{"compound": "clean (110) surface of tungsten", "system": "surface W atom (bonded to 10 W, and to 3 O of the adsorbate; 0.1 Å below the adsorbate-free surface's top heavy atom) beside intact adsorbed RuO4, 0.88 nm⁻² coverage", "method": "r2SCAN+rVV10", "remark": "partly dissociated, with a bond stretched by over 18%; at best metastable, as a reacted form is lower", "d_min(W–W) [Å]": 2.65, "longest W–W bond length [Å]": 3.12, "shortest W–O_ads bond distance [Å]": 2.08, "longest W–O bond length to the adsorbate [Å]": 2.15}